Simulation summary

compound & symmetry & method & formation energy per atom [eV per atom] \\
\hline
orthorhombic Ru₄Co₂PtNi & Amm2 & PET-OMat-S (machine-learned potential) & 0.12 \\
monoclinic TaWMoS₆ & Cm & r²SCAN+D3(BJ) & -1.10 \\